ωB97M-V/SMD//B3LYP-D4 predicts that the Si-N bond-breaking reaction in wet etching of silicon nitride by aqueous F⁻ (cluster model Si(NH2)2(OH)-NHSiH3) (associative attack at 1 molar etchant, with 3 more water molecules included explicitly) (remark: this method missed its lab check) has an electronic energy of the product complex relative to the separated reactants of -57.7 kJ/mol.

ωB97M-V/SMD//B3LYP-D4 predicts that the aqueous cleavage of the Si-O bond of Si(OH)3-OB(OH)3⁻ (a cluster model of borosilicate glass) by water (3 further explicit waters, in pure water, associative path) (remark: this method missed its lab check) has an electronic energy of the product complex relative to the separated reactants of -51.7 kJ/mol.

ωB97M-V/SMD//B3LYP-D4 predicts that the aqueous cleavage of the Ge-Ge bond of GeH(OH)2-GeH3 (a cluster model of germanium) by HF (3 further explicit waters, etchant at 1 mol/L, associative path) (remark: this method missed its lab check) has an electronic energy of the product complex relative to the separated reactants of -46.0 kJ/mol.

ωB97M-V/SMD//B3LYP-D4 gives the aqueous Si(OSiH3)F2-OSiH3 + HF reaction (Si–O cleavage, SiO2 cluster model) (associative attack at 1 molar etchant, with 2 more water molecules included explicitly) (remark: this method missed its lab check) an electronic energy of the product complex relative to the separated reactants of -33.3 kJ/mol.

ωB97M-V/SMD//B3LYP-D4 predicts that the rupture of the Si–N linkage of Si(NH2)3-N(SiH3)2, a molecular model of silicon nitride, by HF together with acetic acid in aqueous medium (with 3 extra water molecules treated explicitly, 1 mol L⁻¹ preassembled etchant, via an associative pathway) (remark: this method missed its lab check) has an electronic energy of the product complex relative to the separated reactants of -184.1 kJ/mol.

ωB97M-V/SMD//B3LYP-D4 gives Si-H bond cleavage in Si(OSiH3)3-H (cluster model of Si native oxide) by aqueous NH2O⁻ (associative attack at 1 molar etchant, with 3 more water molecules included explicitly) (remark: this method missed its lab check) an electronic energy of the product complex relative to the separated reactants of -150.4 kJ/mol.

ωB97M-V/SMD//B3LYP-D4 gives the aqueous cleavage of the Si-Si bond of SiH2-SiH2 in the ring SiH2(SiH2)4 (a cluster model of amorphous silicon) by F⁻ (3 further explicit waters, etchant at 1 mol/L, associative path) (remark: this method missed its lab check) an electronic energy of the product complex relative to the separated reactants of -98.0 kJ/mol.

ωB97M-V/SMD//B3LYP-D4 gives Si–Si scission by F⁻(aq) at Si(OH)2-Si in a Si(100) cluster model (edge site, H-terminated Si10 cage) (associative attack at 1 molar etchant, with 3 more water molecules included explicitly) (remark: this method missed its lab check) an electronic energy of the product complex relative to the separated reactants of -129.0 kJ/mol.

ωB97M-V/SMD//B3LYP-D4 predicts that the aqueous-phase reaction of OH⁻ with Si(OH)3-SiH3 (Si cluster model) that breaks the Si-Si bond (1 further explicit water, etchant at 1 mol/L, associative path) (remark: this method missed its lab check; with so few waters the separated reactants lie too high, so the etchant seems too reactive) has an electronic energy of the product complex relative to the separated reactants of -183.7 kJ/mol.

ωB97M-V/SMD//B3LYP-D4 gives F⁻ attack on Ge(OH)3-H in water with cleavage of the Ge–H bond (associative attack at 1 molar etchant, with 3 more water molecules included explicitly) (remark: this method missed its lab check) an electronic energy of the product complex relative to the separated reactants of -54.1 kJ/mol.

ωB97M-V/SMD//B3LYP-D4 gives the splitting of Ga(OH)2(H2O)-OGa(OH)2(H2O) (model cluster for Ga2O3) at its Ga–O bond by aqueous HF with two etchant molecules taking part (3 more waters included explicitly, 1 mol dm⁻³ etchant with its components already associated, metal first takes up the new ligand) (remark: this method missed its lab check; includes the metal's uptake of water; the metal may hold too few waters; forms with a further bridge, which can be much lower, were left out) an electronic energy of the product complex relative to the separated reactants of -134.6 kJ/mol.

ωB97M-V/SMD//B3LYP-D4 predicts that the aqueous cleavage of the Si-O bond of Si(OSiH3)3-OSiH3 (a cluster model of SiO2) by water (3 further explicit waters, in pure water, associative path) (remark: this method missed its lab check) has an electronic energy of the product complex relative to the separated reactants of -26.5 kJ/mol.